DFT results

Sn2Ga3Ni5 (space group Cmcm) (crystal structure from r2SCAN, cell edges a, c, b in order of increasing length) was studied in GGA-PBEsol, where its ballistic-limit conductance per cross-sectional area, current crossing the (111) plane equals 0.685 ×10¹⁵ S/m².
θ-CuAl2 (space group I4/mcm) (r2SCAN structure) was studied in LAK, where its ballistic-limit conductance per cross-sectional area, current crossing the (001) plane equals 1.07 ×10¹⁵ S/m², its ballistic-limit conductance per cross-sectional area, current crossing the (100) plane equals 0.914 ×10¹⁵ S/m², its ballistic-limit conductance per cross-sectional area, current crossing the (110) plane equals 0.880 ×10¹⁵ S/m², its ballistic-limit conductance per cross-sectional area, current crossing the (101) plane equals 0.956 ×10¹⁵ S/m² and its ballistic-limit conductance per cross-sectional area, current crossing the (111) plane equals 0.950 ×10¹⁵ S/m².
Within GGA-PBEsol, LuCoC2 (space group Amm2) (r2SCAN structure, axes a < b < c) is found to have a ballistic-limit conductance per cross-sectional area, current crossing the (001) plane of 0.319 ×10¹⁵ S/m², a ballistic-limit conductance per cross-sectional area, current crossing the (100) plane of 0.502 ×10¹⁵ S/m², a ballistic-limit conductance per cross-sectional area, current crossing the (010) plane of 0.282 ×10¹⁵ S/m², a ballistic-limit conductance per cross-sectional area, current crossing the (110) plane of 0.443 ×10¹⁵ S/m², a ballistic-limit conductance per cross-sectional area, current crossing the (101) plane of 0.471 ×10¹⁵ S/m² and a ballistic-limit conductance per cross-sectional area, current crossing the (011) plane of 0.336 ×10¹⁵ S/m².
Within GGA-PBEsol, Sn2La (space group Cmmm) (crystal structure from r2SCAN, cell edges a, c, b in order of increasing length) is found to have a ballistic-limit conductance per cross-sectional area, current crossing the (001) plane of 0.410 ×10¹⁵ S/m², a ballistic-limit conductance per cross-sectional area, current crossing the (100) plane of 0.476 ×10¹⁵ S/m², a ballistic-limit conductance per cross-sectional area, current crossing the (010) plane of 0.297 ×10¹⁵ S/m², a ballistic-limit conductance per cross-sectional area, current crossing the (110) plane of 0.466 ×10¹⁵ S/m², a ballistic-limit conductance per cross-sectional area, current crossing the (101) plane of 0.436 ×10¹⁵ S/m² and a ballistic-limit conductance per cross-sectional area, current crossing the (011) plane of 0.405 ×10¹⁵ S/m².
MoRhP (space group Pnma) (r2SCAN structure, axes b < a < c) was studied in r²SCAN, where its ballistic-limit conductance per cross-sectional area, current crossing the (111) plane equals 0.313 ×10¹⁵ S/m².
PdYGe (space group Imm2) (crystal structure from r2SCAN, cell edges a, c, b in order of increasing length) was studied in GGA-PBEsol, where its ballistic-limit conductance per cross-sectional area, current crossing the (111) plane equals 0.370 ×10¹⁵ S/m².
Within LAK, B2 AlIr (DFT-r2SCAN optimised crystal structure) is found to have a ballistic-limit conductance per cross-sectional area, current crossing the (001) plane of 0.292 ×10¹⁵ S/m², a ballistic-limit conductance per cross-sectional area, current crossing the (110) plane of 0.282 ×10¹⁵ S/m² and a ballistic-limit conductance per cross-sectional area, current crossing the (111) plane of 0.282 ×10¹⁵ S/m².
Ru5Nb3B2 (space group P4/mbm) (DFT-r2SCAN optimised crystal structure) was studied in r2SCAN with spin–orbit coupling, where its ballistic-limit conductance per cross-sectional area, current crossing the (001) plane equals 0.386 ×10¹⁵ S/m², its ballistic-limit conductance per cross-sectional area, current crossing the (100) plane equals 0.102 ×10¹⁵ S/m², its ballistic-limit conductance per cross-sectional area, current crossing the (110) plane equals 0.102 ×10¹⁵ S/m², its ballistic-limit conductance per cross-sectional area, current crossing the (101) plane equals 0.373 ×10¹⁵ S/m² and its ballistic-limit conductance per cross-sectional area, current crossing the (111) plane equals 0.362 ×10¹⁵ S/m².